{"compound": "Ta-W compound TaW2", "space_group": "P63/mmc", "method": "HSE06", "density of states within about 0.4 eV of the Fermi energy [states/eV per atom]": 0.552, "modulus of rigidity (Hill average) [GPa]": 104.4, "VRH Young's modulus [GPa]": 278.2, "elastic modulus C11 [GPa]": 443.2, "elastic modulus C12 [GPa]": 198.2, "elastic modulus C13 [GPa]": 194.6}
{"compound": "GeSiSn", "space_group": "P-3m1", "system": "Sn_Si^0, supercell of 24 atoms", "method": "PBEsol", "density of states within about 0.4 eV of the Fermi energy [states/eV per atom]": 0.246}
{"compound": "Ge2Si5Sn7", "space_group": "Imm2", "system": "In_Sn (site 6 of 7), on 1 of 14 sublattice sites", "method": "HSE06", "density of states within about 0.4 eV of the Fermi energy [states/eV per atom]": 0.090}
{"compound": "Ti-Co-Pd-Ga compound TiCoPdGa", "space_group": "I-4m2", "system": "Pb_Ga, on 1 of 8 sublattice sites", "method": "r2SCAN", "density of states within about 0.4 eV of the Fermi energy [states/eV per atom]": 0.645}
{"compound": "C2Nb3Sn2Ti", "space_group": "P3m1", "system": "V_C^0 (next to 6 Nb), supercell of 32 atoms", "method": "PBEsol", "density of states within about 0.4 eV of the Fermi energy [states/eV per atom]": 0.546}
{"compound": "Co-Ni-Cu-Al compound Co2NiCuAl4", "space_group": "Pmm2", "system": "Ir_Co (site 1 of 2), on 1 of 8 sublattice sites", "method": "r2SCAN", "density of states within about 0.4 eV of the Fermi energy [states/eV per atom]": 0.365}
{"compound": "Rh4NiZnIn2", "space_group": "P4/mmm", "system": "Au substituting for Zn, 1 in 4", "method": "r2SCAN", "density of states within about 0.4 eV of the Fermi energy [states/eV per atom]": 0.538, "electron spin polarization in an energy window around EF [%]": -44.86, "total magnetization of the cell [μB]": 9.274, "largest on-site spin moment [μB]": 1.158}
{"compound": "ZrTaSn2S8 (zirconium tantalum tin sulfide)", "space_group": "P2/m", "system": "Zr_Sn^0 (site 1 of 2), supercell of 24 atoms", "method": "HSE06+D3(BJ)", "density of states within about 0.4 eV of the Fermi energy [states/eV per atom]": 0.218}
{"compound": "pyrochlore iridate Ir2O7Y2", "method": "optB88-vdW", "density of states within about 0.4 eV of the Fermi energy [states/eV per atom]": 0.436}
{"compound": "Cu3AlTe4 (copper aluminum telluride)", "space_group": "I-42m", "system": "V_Cu^0 (site 1 of 2), supercell of 32 atoms", "method": "r2SCAN+SOC", "density of states within about 0.4 eV of the Fermi energy [states/eV per atom]": 0.582}
{"compound": "gamma-AlTi", "space_group": "P4/mmm", "system": "Sb_Ti, on 1 of 16 sublattice sites", "method": "SCAN+rVV10", "density of states within about 0.4 eV of the Fermi energy [states/eV per atom]": 0.725}
{"compound": "Ca4Rh4In15Sn", "space_group": "Amm2", "method": "MS-B86bl", "density of states within about 0.4 eV of the Fermi energy [states/eV per atom]": 0.237}
{"compound": "Pd-In compound Pd3In", "space_group": "Pm-3m", "system": "Zn_In, on 1 of 8 sublattice sites", "method": "HSE12s", "density of states within about 0.4 eV of the Fermi energy [states/eV per atom]": 0.511}
{"compound": "1T-Te2Ti", "system": "Ge_Te, on 1 of 18 sublattice sites", "method": "HSE06+D3(BJ)", "density of states within about 0.4 eV of the Fermi energy [states/eV per atom]": 0.269}
{"compound": "Ti2Nb3Ge3 (titanium niobium germanide)", "space_group": "P63/mcm", "system": "vanadium substitutional on Ti, on 1 of 8 sublattice sites", "method": "HISS", "remark": "doubtful: the cells may differ in a second way, such as a distortion that only some of them made, so their differences needn't come from the stated change", "density of states within about 0.4 eV of the Fermi energy [states/eV per atom]": 0.493}
{"compound": "TiCuAl", "space_group": "Amm2", "system": "neutral Ti vacancy (next to 5 Al, 7 Cu and 4 Ti), 36-atom cell", "method": "PBEsol", "density of states within about 0.4 eV of the Fermi energy [states/eV per atom]": 0.844, "electron spin polarization in an energy window around EF [%]": -2.88, "total magnetization of the cell [μB]": 7.412, "largest on-site spin moment [μB]": 0.838}